DFT results

monoclinic PdPtSi$_2$ [P2$_1$/m], (010)-oriented surface, film 3.6 angstroms in thickness
functional: DFT (PBE)
calculated band gap: 0.00 eV

tetragonal LaC$_2$, Y substitutional on La ($\mathrm{Y_{La}}$), 1 in every 8 substituted
functional: DFT (PBE)
lattice constant a: 3.917 Å
lattice constant c: 6.527 Å
mean distance from the doped site to its 10 nearest neighbours: 2.725 Å
change in volume per atom: -2.279 %

rhombohedral Ga$_2$InAlS$_6$ [R3]
functional: PET-OMAD-S (machine-learned potential)
energy of formation: -0.69 eV/atom

GaAl3N4 [Pmn21], (100) surface, 6.3 Å film
functional: DFT (PBE)
electron affinity: 3.32 eV